Simulation summary

amorphous SiO2 surface with an OH density of 4.1 nm⁻², reaction O-H* + Ru(EtCp)2 → O-Ru(EtCp)* + EtCpH (Ru(EtCp)2 = bis(ethylcyclopentadienyl)ruthenium) at a full inhibitor layer of trimethoxy(phenyl)silane (bound by SiPh(OMe)3 + H* → SiC8H11O2* + CH4O; 2.1 per nm²), less one molecule per cell,, supercell area 1.45 nm², p_gas = 10 Pa
functional: transition-state theory on ωB97M-V//r²SCAN+rVV10
remark: not checked against measurements; one patch of a glass that a learned potential made; the reference layer relaxed to a lower form; the slab has a lower form; with estimated vibrations
activation energy for reaction out of the adsorbed state from the Arrhenius equation at 250 °C: 2.15 eV
lg(k/s⁻¹) for the reaction starting from the adsorbed state, 250 °C: -7.8
log k_b (base 10, backward reaction, s⁻¹) at 250 °C: 6.2
E_a for desorption of the gaseous product (Arrhenius, 250 °C): 1.60 eV
log10(k_des/s⁻¹) of the gaseous product at 250 °C: 0.6
log10(forward TOF / s⁻¹) at 250 °C, without the back reaction: -12.5

a-Si3N4 slab terminated by NH2 (4.3 nm⁻²) and NH (4.3 nm⁻²), reaction N-H* + Hf(OiPr)4 → N-Hf(OiPr)3* + iPrOH (Hf(OiPr)4 = tetraisopropoxohafnium), supercell area 2.33 nm², p_gas = 10 Pa
functional: transition-state theory on ωB97M-V//r²SCAN+rVV10
remark: r2SCAN+rVV10 missed its lab check on sticking probabilities; its edge-sharing tetrahedra may be unusually reactive; one patch of a glass that a learned potential made; the slab has a lower form
activation energy for reaction out of the adsorbed state from the Arrhenius equation at 250 °C: 0.97 eV
lg(k/s⁻¹) for the reaction starting from the adsorbed state, 250 °C: 4.0
log k_b (base 10, backward reaction, s⁻¹) at 250 °C: 11.7
log10 of the reactive sticking probability at 250 °C: 0.0

clean (110) surface of tungsten, reaction [C5H4N]* + HfCp2Me2 → Me* + [C5H4N]Hf(C5H5)2Me* (HfCp2Me2 = bis(cyclopentadienyl)dimethylhafnium) at a full inhibitor layer of pyridine (bound by pyridine → C5H4N* + ½ H2; 4.7 per nm²), supercell area 1.48 nm², p_gas = 10 Pa
functional: transition-state theory on r²SCAN+rVV10
remark: not checked against measurements; a higher saddle may lie on the way; from a constrained structure, not a true saddle; with estimated vibrations
activation energy for reaction out of the adsorbed state from the Arrhenius equation at 250 °C: 2.37 eV
log10 of the attempt frequency for reaction from the adsorbed state in s⁻¹ at 250 °C: 10.0
lg(k/s⁻¹) for the reaction starting from the adsorbed state, 250 °C: -12.8
log k_b (base 10, backward reaction, s⁻¹) at 250 °C: 7.2
log10(forward TOF / s⁻¹) at 250 °C, without the back reaction: -21.0

clean (0001) surface of ruthenium, reaction Ru(C6H6)(chd) → C12H13Ru* + H* (by C-H scission; Ru(C6H6)(chd) = (benzene)(1,3-cyclohexadiene)ruthenium) at a full inhibitor layer of aniline (bound by aniline → C6H6N* + ½ H2; 1.9 per nm²), supercell area 1.57 nm², p_gas = 10 Pa
functional: transition-state theory on r²SCAN+rVV10
remark: not checked against measurements; a spectator ligand has slipped on or left its metal; an unconfirmed saddle; the top may be a constrained point on the way into the layer; with estimated vibrations
activation energy for reaction out of the adsorbed state from the Arrhenius equation at 250 °C: 0.86 eV
log10 of the attempt frequency for reaction from the adsorbed state in s⁻¹ at 250 °C: 12.9
lg(k/s⁻¹) for the reaction starting from the adsorbed state, 250 °C: 4.6
log k_b (base 10, backward reaction, s⁻¹) at 250 °C: 10.4
log10 of the reactive sticking probability at 250 °C: -4.2

amorphous Al2O3 surface with an OH density of 7.2 nm⁻², reaction O-H* + MoCl5 → O-MoCl4* + HCl at a full inhibitor layer of pyrrole (bound by pyrrole + OH* → C4H4N* + H2O; 2.7 per nm²), less one molecule per cell,, supercell area 1.11 nm², p_gas = 10 Pa
functional: transition-state theory on rev-vdW-DF2//r²SCAN+rVV10
remark: not checked against measurements; an unconfirmed saddle; one patch of a glass that a learned potential made; the slab has a lower form; with estimated vibrations
activation energy for reaction out of the adsorbed state from the Arrhenius equation at 400 °C: 0.90 eV
lg(k/s⁻¹) for the reaction starting from the adsorbed state, 400 °C: 6.5
log k_b (base 10, backward reaction, s⁻¹) at 400 °C: 10.2
log10 of the reactive sticking probability at 400 °C: -0.4